r2SCAN gives the (110) surface of Mg2GeSiN4 (space group Pmn21) a specific surface energy of 1.7 J m⁻².
r2SCAN gives the scheelite-type barium tungsten oxide (101) surface (space group #88) a specific surface energy of 0.6 J m⁻².
r2SCAN gives the (011) face of copper(II) metavanadate (CuV2O6) (space group #2) (remark: perhaps lowered by a distortion) a specific surface energy of 0.5 J m⁻².
derived from HSE06, and from the study of self-trapping (r2SCAN, with the carrier's self-interaction removed), with any spin-orbit correction gives lithium hexafluorogermanate (Li2GeF6) (space group #136) a calculated E_g (incl. any SOC shift) − small electron polaron level depth of 4.54 eV.
r2SCAN+rVV10 gives MgIn2Se2S2 (space group #166) a lowest antisite pair formation energy of 0.06 eV.
r2SCAN+rVV10 predicts that ZnSnSbAs (space group Cc) has a B_0 of 57 GPa.
HSE06 predicts that ordered Ge0.75Si0.25O2 (space group #154) has a calculated lowest direct bandgap of 5.89 eV, a calculated band gap in the presence of spin-orbit coupling of 5.86 eV, a density of 3.76 g/cm^3 and an energy above the convex hull of competing phases of 17 meV atom⁻¹.
r2SCAN predicts that Zn_i in Sm2TmSi2 (space group #127) (remark: 4f moments left out) has an interstitial zinc binding energy of -1.41 eV, an insertion voltage for a single Zn atom of -0.71 V, an effective volume of one added zinc atom of 12.0 Å^3 and a change in the cell's net magnetic moment due to a single zinc interstitial of -3.09 Bohr magnetons.
HSE06 predicts that Cu2HgGeTeS3 (space group Cm) has a calculated lowest direct bandgap of 0.85 eV.
r2SCAN gives ZrAuAl (space group #186) a volume of 19 Å^3/atom.
r2SCAN predicts that AgCd2InS4 (space group #31) has a heat of formation of -0.7 eV per atom.
the study of a defect (r2SCAN+rVV10, against HSE06's band edges) gives O_i in Ga4SnSb2Te (space group #121) a defect formation energy (DFE) with E_F at the center of the band gap, under defect-favoring growth conditions of 1.86 eV and an interstitial formation energy at mid-gap (elemental reference) of -1.73 eV.
HSE06 gives scheelite-type SrZnF4 a calculated band-gap energy of 7.5 eV.
r2SCAN+U predicts that vanadia (V2O5) (space group #164) has a density of 2.24 g/cm^3 and an energy above the convex hull of competing phases of 63 meV atom⁻¹. As measured, V2O5 (rhombic, Pmmn) has a density of 3.357 g/cm³ (291 K).
r2SCAN+rVV10, against HSE06's band edges predicts that interstitial H in TeSe (space group P1) has a deepest defect level measured from the nearest band edge of 0.29 eV, a donor ionisation energy (E_C − E_D) of 0.29 eV, an acceptor level above the VBM of 0.73 eV and a formation energy of interstitial H⁺ with the Fermi level at the valence band maximum of 0.92 eV.
r2SCAN+rVV10 gives InNb3O9 (space group #4) a density of 5.75 g/cm^3, an energy above the convex hull of competing phases of 58 meV atom⁻¹ and an E_coh of 6.42 eV per atom.
HSE06 predicts that Tl2CuNbS4 (space group #15) has a calculated lowest direct bandgap of 2.77 eV and a calculated band gap in the presence of spin-orbit coupling of 2.47 eV.
HSE06 predicts that CdInBr3 (space group #62) has a calculated band-gap energy of 2.9 eV.
r2SCAN predicts that Hf2GaSb3 (space group #115) has a calculated band-gap energy of 0.0 eV.
r2SCANh gives Ba16AgCu15O24 (space group #8) a magnetic moment of 0.0 μ_B/atom.
r2SCAN predicts that CsHf2(PO4)3 (space group R-3c) has a heat of formation of -3.0 eV per atom.
G0W0 from r2SCAN gives ScSbS3 (space group #62) a calculated G₀W₀ quasiparticle band gap of 2.32 eV.
RPBE gives the marcasite-type copper diselenide (010) surface (remark: on (010), nearest to Se) a DFT-RPBE O2 dissociation barrier starting from the gas-phase molecule of 0.92 eV and a DFT-RPBE transition state energy for dissociative chemisorption of O2 of 0.919 eV.
r2SCAN gives Ti4FeSb2 (space group I4/mcm) a B_0 of 93 GPa.